Simulation summary

PBEsol gives Ge2 O8 Si1 Sn1 (space group #3) (remark: doubtful) an orientationally averaged effective hole mass (harmonic average) of 1.911 m_0.